First-principles data

Ge₂SeS in Pmc2₁, orthorhombic was studied in r²SCAN, where its magnetization M equals 0.0 μ_B/atom.
TiMo₂C₂ in P-3m1, trigonal was studied in anisotropic Eliashberg theory in PBEsol, where its anisotropic Eliashberg Tc equals 0.5 K.